{"compound": "YIr2Ge2", "space_group": "I4/mmm", "method": "r2SCAN meta-GGA", "electron occupation of the 4d subshell per yttrium atom": 2.1, "E_F-referenced center of mass of the occupied Y 4d partial DOS [eV]": -3.12, "electron occupation of the 5d subshell per iridium atom": 8.1, "E_F-referenced center of mass of the occupied Ir 5d partial DOS [eV]": -3.53, "electron occupation of the 4s subshell per germanium atom": 1.3, "E_F-referenced center of mass of the occupied Ge 4s partial DOS [eV]": -10.27}
{"compound": "C14H14CdN4S2", "space_group": "P21/c", "method": "r2SCAN+rVV10", "electron occupation of the 4d subshell per cadmium atom": 10, "occupied Cd 4d band center relative to the valence band maximum [eV]": -6.68, "electron occupation of the 2p subshell per carbon atom": 2.7, "occupied C 2p band center relative to the valence band maximum [eV]": -4.56, "electron occupation of the 2p subshell per nitrogen atom": 3.7, "occupied N 2p band center relative to the valence band maximum [eV]": -3.61}
{"compound": "CaCo6P4", "space_group": "P-6m2", "method": "r2SCAN meta-GGA", "electron occupation of the 3d subshell per cobalt atom": 8.0, "E_F-referenced center of mass of the occupied Co 3d partial DOS [eV]": -2.20, "electron occupation of the 3p subshell per phosphorus atom": 3.8, "E_F-referenced center of mass of the occupied P 3p partial DOS [eV]": -5.21}
{"compound": "AgBa2In3Sn4", "space_group": "P-4m2", "method": "r2SCAN meta-GGA", "electron occupation of the 5p subshell per indium atom": 2.2, "E_F-referenced center of mass of the occupied In 5p partial DOS [eV]": -3.68, "electron occupation of the 5s subshell per tin atom": 1.5, "E_F-referenced center of mass of the occupied Sn 5s partial DOS [eV]": -7.38, "electron occupation of the 5p subshell per tin atom": 3.0, "E_F-referenced center of mass of the occupied Sn 5p partial DOS [eV]": -2.73}
{"compound": "Ba2In2MgSb4", "space_group": "C2/m", "method": "r2SCAN+rVV10", "electron occupation of the 5p subshell per barium atom": 6.0, "E_F-referenced center of mass of the occupied Ba 5p partial DOS [eV]": -14.40, "electron occupation of the 5s subshell per indium atom": 1.3, "E_F-referenced center of mass of the occupied In 5s partial DOS [eV]": -6.03, "electron occupation of the 5p subshell per indium atom": 2.0, "electron occupation of the 5s subshell per antimony atom": 1.7}
{"compound": "AgAuF7", "space_group": "Pnma", "method": "r2SCAN meta-GGA", "electron occupation of the 4d subshell per silver atom": 9.3, "occupied Ag 4d band center relative to the valence band maximum [eV]": -2.02, "electron occupation of the 5d subshell per gold atom": 7.9, "occupied Au 5d band center relative to the valence band maximum [eV]": -5.59, "electron occupation of the 2p subshell per fluorine atom": 5.5, "occupied F 2p band center relative to the valence band maximum [eV]": -2.82}
{"compound": "AuBaLaS3", "space_group": "Pnma", "method": "r2SCAN+rVV10", "electron occupation of the 5p subshell per barium atom": 6.0, "occupied Ba 5p band center relative to the valence band maximum [eV]": -12.54, "electron occupation of the 5d subshell per lanthanum atom": 1.8, "electron occupation of the 4f subshell per lanthanum atom": 0.2, "occupied La 4f band center relative to the valence band maximum [eV]": -1.61, "electron occupation of the 5d subshell per gold atom": 9.6}
{"compound": "BeCl20K8Zr6", "space_group": "Fm-3m", "method": "r2SCAN+rVV10", "electron occupation of the 3p subshell per potassium atom": 6.0, "occupied K 3p band center relative to the valence band maximum [eV]": -14.11, "electron occupation of the 4d subshell per zirconium atom": 2.8, "occupied Zr 4d band center relative to the valence band maximum [eV]": -2.50, "electron occupation of the 3p subshell per chlorine atom": 5.5, "occupied Cl 3p band center relative to the valence band maximum [eV]": -4.40}
{"compound": "Rh5Sc6Sn", "space_group": "Immm", "method": "r2SCAN meta-GGA", "electron occupation of the 3d subshell per scandium atom": 1.8, "E_F-referenced center of mass of the occupied Sc 3d partial DOS [eV]": -2.55, "electron occupation of the 4d subshell per rhodium atom": 8.4, "E_F-referenced center of mass of the occupied Rh 4d partial DOS [eV]": -2.81, "electron occupation of the 5s subshell per tin atom": 1.4, "E_F-referenced center of mass of the occupied Sn 5s partial DOS [eV]": -8.28}
{"compound": "Ca2BiIrO8", "space_group": "Cmmm", "method": "r2SCAN meta-GGA", "electron occupation of the 6s subshell per bismuth atom": 1.2, "occupied Bi 6s band center relative to the valence band maximum [eV]": -8.73, "electron occupation of the 6p subshell per bismuth atom": 1.1, "occupied Bi 6p band center relative to the valence band maximum [eV]": -3.65, "electron occupation of the 5d subshell per iridium atom": 5.8, "occupied Ir 5d band center relative to the valence band maximum [eV]": -5.57}
{"compound": "CaBi2F11", "space_group": "Ibam", "method": "r2SCAN meta-GGA", "electron occupation of the 6s subshell per bismuth atom": 1.2, "E_F-referenced center of mass of the occupied Bi 6s partial DOS [eV]": -9.27, "electron occupation of the 6p subshell per bismuth atom": 0.8, "E_F-referenced center of mass of the occupied Bi 6p partial DOS [eV]": -5.52, "electron occupation of the 2p subshell per fluorine atom": 5.6, "E_F-referenced center of mass of the occupied F 2p partial DOS [eV]": -3.50}
{"compound": "BiCs2In7", "space_group": "P-4m2", "method": "r2SCAN meta-GGA", "electron occupation of the 6s subshell per bismuth atom": 1.7, "E_F-referenced center of mass of the occupied Bi 6s partial DOS [eV]": -10.86, "electron occupation of the 6p subshell per bismuth atom": 3.2, "E_F-referenced center of mass of the occupied Bi 6p partial DOS [eV]": -2.58}
{"compound": "La5O12Rh2", "space_group": "C2/m", "method": "r2SCAN meta-GGA", "electron occupation of the 5d subshell per lanthanum atom": 1.1, "occupied La 5d band center relative to the valence band maximum [eV]": -2.79, "electron occupation of the 4f subshell per lanthanum atom": 0.2, "occupied La 4f band center relative to the valence band maximum [eV]": -1.89, "electron occupation of the 4d subshell per rhodium atom": 6.8, "occupied Rh 4d band center relative to the valence band maximum [eV]": -3.78}
{"compound": "Na3Co(AsO4)(CO3)", "space_group": "P21", "method": "r2SCAN+U", "electron occupation of the 3d subshell per cobalt atom": 7.2, "occupied Co 3d band center relative to the valence band maximum [eV]": -2.29, "electron occupation of the 2p subshell per carbon atom": 1.4, "occupied C 2p band center relative to the valence band maximum [eV]": -6.30, "electron occupation of the 4s subshell per arsenic atom": 0.5, "occupied As 4s band center relative to the valence band maximum [eV]": -8.90}
{"compound": "Fe2GaY", "space_group": "Pmma", "method": "r2SCAN meta-GGA", "electron occupation of the 4d subshell per yttrium atom": 2.2, "E_F-referenced center of mass of the occupied Y 4d partial DOS [eV]": -2.28, "electron occupation of the 3d subshell per iron atom": 6.8, "E_F-referenced center of mass of the occupied Fe 3d partial DOS [eV]": -2.43, "electron occupation of the 4s subshell per gallium atom": 1.3, "E_F-referenced center of mass of the occupied Ga 4s partial DOS [eV]": -6.75}
{"compound": "Au3BiCa2", "space_group": "P6/mmm", "method": "r2SCAN meta-GGA", "electron occupation of the 5d subshell per gold atom": 9.8, "E_F-referenced center of mass of the occupied Au 5d partial DOS [eV]": -4.38, "electron occupation of the 6s subshell per bismuth atom": 1.9, "E_F-referenced center of mass of the occupied Bi 6s partial DOS [eV]": -11.33, "electron occupation of the 6p subshell per bismuth atom": 4.1, "E_F-referenced center of mass of the occupied Bi 6p partial DOS [eV]": -3.02}
{"compound": "PaRb2Se6Y2", "space_group": "C2/m", "method": "r2SCAN+rVV10", "electron occupation of the 4p subshell per selenium atom": 4.7, "occupied Se 4p band center relative to the valence band maximum [eV]": -3.07}
{"compound": "CaO11Si4V", "space_group": "Pna21", "method": "r2SCAN+U", "electron occupation of the 3d subshell per vanadium atom": 3.0, "occupied V 3d band center relative to the valence band maximum [eV]": -2.94, "electron occupation of the 3p subshell per silicon atom": 0.9, "occupied Si 3p band center relative to the valence band maximum [eV]": -6.48, "electron occupation of the 2p subshell per oxygen atom": 5.1, "occupied O 2p band center relative to the valence band maximum [eV]": -4.50}
{"compound": "Pt2RhSc5", "space_group": "Pbam", "method": "r2SCAN meta-GGA", "electron occupation of the 3d subshell per scandium atom": 1.8, "E_F-referenced center of mass of the occupied Sc 3d partial DOS [eV]": -2.12, "electron occupation of the 4d subshell per rhodium atom": 8.5, "E_F-referenced center of mass of the occupied Rh 4d partial DOS [eV]": -2.92, "electron occupation of the 5d subshell per platinum atom": 9.0, "E_F-referenced center of mass of the occupied Pt 5d partial DOS [eV]": -3.71}
{"compound": "Ce3Cs4LaSe8", "space_group": "R-3m", "method": "r2SCAN+rVV10", "electron occupation of the 5p subshell per cesium atom": 6.0, "occupied Cs 5p band center relative to the valence band maximum [eV]": -9.38, "electron occupation of the 5d subshell per lanthanum atom": 1.7, "electron occupation of the 4f subshell per lanthanum atom": 0.2, "occupied La 4f band center relative to the valence band maximum [eV]": -2.04, "electron occupation of the 5d subshell per cerium atom": 1.7}
{"compound": "AgCsF6Na", "space_group": "C2", "method": "r2SCAN meta-GGA", "electron occupation of the 5p subshell per cesium atom": 6.0, "occupied Cs 5p band center relative to the valence band maximum [eV]": -5.07, "electron occupation of the 4d subshell per silver atom": 8.6, "occupied Ag 4d band center relative to the valence band maximum [eV]": -4.88, "electron occupation of the 2p subshell per fluorine atom": 5.6, "occupied F 2p band center relative to the valence band maximum [eV]": -2.42}
{"compound": "Fe3(SO4)4·2H2O", "space_group": "P21/c", "method": "r2SCAN+U", "electron occupation of the 3d subshell per iron atom": 5.8, "occupied Fe 3d band center relative to the valence band maximum [eV]": -6.22, "electron occupation of the 1s subshell per hydrogen atom": 0.3, "occupied H 1s band center relative to the valence band maximum [eV]": -8.74, "electron occupation of the 3p subshell per sulfur atom": 1.2, "occupied S 3p band center relative to the valence band maximum [eV]": -8.12}
{"compound": "HK5O5Si", "space_group": "C2/m", "method": "r2SCAN meta-GGA", "electron occupation of the 3p subshell per potassium atom": 6.0, "occupied K 3p band center relative to the valence band maximum [eV]": -12.52, "electron occupation of the 1s subshell per hydrogen atom": 0.3, "occupied H 1s band center relative to the valence band maximum [eV]": -5.08, "electron occupation of the 3p subshell per silicon atom": 0.9, "occupied Si 3p band center relative to the valence band maximum [eV]": -2.92}
{"compound": "Mg2RhSi2", "space_group": "C2/m", "method": "r2SCAN meta-GGA", "electron occupation of the 4d subshell per rhodium atom": 8.6, "E_F-referenced center of mass of the occupied Rh 4d partial DOS [eV]": -3.35, "electron occupation of the 3p subshell per silicon atom": 3.4, "E_F-referenced center of mass of the occupied Si 3p partial DOS [eV]": -3.59}
{"compound": "Cu2GdLaO2S2", "space_group": "P4mm", "method": "r2SCAN meta-GGA", "electron occupation of the 5d subshell per lanthanum atom": 1.3, "occupied La 5d band center relative to the valence band maximum [eV]": -4.04, "electron occupation of the 4f subshell per lanthanum atom": 0.2, "occupied La 4f band center relative to the valence band maximum [eV]": -2.99, "electron occupation of the 5d subshell per gadolinium atom": 1.3, "occupied Gd 5d band center relative to the valence band maximum [eV]": -4.03}
{"compound": "Br6KLiPb2", "space_group": "R3", "method": "r2SCAN+rVV10", "electron occupation of the 3p subshell per potassium atom": 6.0, "occupied K 3p band center relative to the valence band maximum [eV]": -12.38, "electron occupation of the 6s subshell per lead atom": 2.0, "occupied Pb 6s band center relative to the valence band maximum [eV]": -6.67, "electron occupation of the 6p subshell per lead atom": 1.4, "electron occupation of the 4p subshell per bromine atom": 5.5}
{"compound": "CuHPY", "space_group": "P4/nmm", "method": "r2SCAN meta-GGA", "electron occupation of the 4d subshell per yttrium atom": 2.1, "E_F-referenced center of mass of the occupied Y 4d partial DOS [eV]": -4.04, "electron occupation of the 3d subshell per copper atom": 9.7, "E_F-referenced center of mass of the occupied Cu 3d partial DOS [eV]": -3.74, "electron occupation of the 3p subshell per phosphorus atom": 4.1, "E_F-referenced center of mass of the occupied P 3p partial DOS [eV]": -3.96}
{"compound": "BaLu2O4", "space_group": "Pnma", "method": "r2SCAN meta-GGA", "electron occupation of the 5p subshell per barium atom": 5.9, "occupied Ba 5p band center relative to the valence band maximum [eV]": -10.89, "electron occupation of the 5d subshell per lutetium atom": 1.3, "occupied Lu 5d band center relative to the valence band maximum [eV]": -2.39, "electron occupation of the 4f subshell per lutetium atom": 14, "occupied Lu 4f band center relative to the valence band maximum [eV]": -1.80}
{"compound": "CaSc2Se4", "space_group": "P2/m", "method": "r2SCAN+rVV10", "electron occupation of the 3d subshell per scandium atom": 1.6, "electron occupation of the 4p subshell per selenium atom": 4.9, "occupied Se 4p band center relative to the valence band maximum [eV]": -2.34}
{"compound": "NaO13Ti8", "space_group": "P1", "method": "r2SCAN+U", "electron occupation of the 3d subshell per titanium atom": 2.1, "occupied Ti 3d band center relative to the valence band maximum [eV]": -3.95, "electron occupation of the 2p subshell per oxygen atom": 5.0, "occupied O 2p band center relative to the valence band maximum [eV]": -5.23}
{"compound": "Ru6ScV5", "space_group": "Cmmm", "method": "r2SCAN meta-GGA", "electron occupation of the 3d subshell per scandium atom": 1.9, "E_F-referenced center of mass of the occupied Sc 3d partial DOS [eV]": -2.84, "electron occupation of the 3d subshell per vanadium atom": 3.7, "E_F-referenced center of mass of the occupied V 3d partial DOS [eV]": -2.71, "electron occupation of the 4d subshell per ruthenium atom": 7.3, "E_F-referenced center of mass of the occupied Ru 4d partial DOS [eV]": -3.34}
{"compound": "Cu4Sn4Zr3", "space_group": "Immm", "method": "r2SCAN meta-GGA", "electron occupation of the 4d subshell per zirconium atom": 3.2, "E_F-referenced center of mass of the occupied Zr 4d partial DOS [eV]": -2.28, "electron occupation of the 3d subshell per copper atom": 9.7, "E_F-referenced center of mass of the occupied Cu 3d partial DOS [eV]": -3.80, "electron occupation of the 5s subshell per tin atom": 1.4, "E_F-referenced center of mass of the occupied Sn 5s partial DOS [eV]": -8.60}